{"formula": "Ti3TaNb", "sg": "C2/m", "case": "(110) surface, 9.6 Å film", "xc": "HISS", "remark": "doubtful: it includes the strain energy of another functional's geometry", "surface energy γ [J/m²]": 2.35}
{"formula": "C15 Cr2Nb", "sg": "#227", "case": "Sn(Nb), 1 out of 8", "xc": "LDA", "DOS near E_F (about ±0.4 eV) [states/eV per atom]": 0.990}
{"formula": "YLuN2", "sg": "P-3m1", "xc": "PET-OMAD-S (machine-learned potential)", "C44 [GPa]": 131.1, "Hill-averaged Poisson ratio": 0.221}
{"formula": "V5Se2S2", "sg": "C2/m", "case": "(001) surface, 6.4 Å film", "xc": "r2SCAN", "remark": "doubtful", "surface energy γ [J/m²]": 0.49}
{"formula": "AlCuAg2", "sg": "#99", "case": "Zn(Al), 1 out of 8", "xc": "optPBE-vdW", "DOS near E_F (about ±0.4 eV) [states/eV per atom]": 0.263}
{"formula": "ScAg8", "sg": "I4/mmm", "case": "neutral Sc-on-Ag antisite (next to 11 Ag and 1 Sc), 27-atom cell, Ag-rich", "xc": "OFR2", "remark": "doubtful: it includes the strain energy of another functional's geometry", "E_form [eV]": -0.01}
{"formula": "La4SbSe2S", "sg": "#74", "case": "v(La)^{×} (next to 2 S, 1 Sb and 3 Se), 32 atoms per supercell, pure elements as reference", "xc": "PBEsol", "E_form [eV]": 2.83}
{"formula": "HfSc2Ca3As6(010) surface", "sg": "#12", "case": "11.8 Å thick film", "xc": "optPBE-vdW", "remark": "doubtful: it includes the strain energy of another functional's geometry", "surface energy γ [J/m²]": 0.90}
{"formula": "HgCd5Se3Te3", "sg": "#156", "case": "v(Te)^{×} (site 2 of 3), supercell of 36 atoms", "xc": "HSE06", "avg. 1NN radial relaxation around the defect (+ outward, − inward) [Å]": -0.194, "maximum host-atom displacement [Å]": 1.972}
{"formula": "Au3Rh2Y3", "case": "(10-10) surface slab, approximately 12 Å thick, indexed in the ordered unit cell, with Pd on the outermost Rh sites", "xc": "LDA", "remark": "doubtful", "DOS near E_F (about ±0.2 eV) [states/eV per atom]": 0.599}
{"formula": "Ni2PtSc3", "sg": "#123", "xc": "HISS", "DOS near E_F (about ±0.2 eV) [states/eV per atom]": 0.489}
{"formula": "TiHf2Se6", "case": "2D slab", "xc": "HISS", "electron affinity χ [eV]": 5.00}